Simulation summary

We ran a collision-limit estimate on ωB97M(2)//PBE0-D3(BJ) on the gas-phase reaction Si(CF3)(OMe)3 → Si(OMe)3 + CF3 (remark: not checked against measurements) and found that its log10 of an upper bound on the high-pressure rate constant in s⁻¹ (200 °C) is -24.0, its log10 of an upper bound on the high-pressure rate constant in s⁻¹ (300 °C) is -16.4 and its log10 of an upper bound on the high-pressure rate constant in s⁻¹ (400 °C) is -11.0.
When substitutional Ti at a lattice site 1.9 Å below the ferromagnetic Co(0001) surface is calculated with rev-vdW-DF2 (remark: this method missed its lab check on pure metals), the substitution energy (Ti taken from solid Ti, Co returned to ferromagnetic solid Co) is -0.71 eV and the segregation energy (from the like site 4.0 Å deep, negative if this site is favored) is -0.06 eV.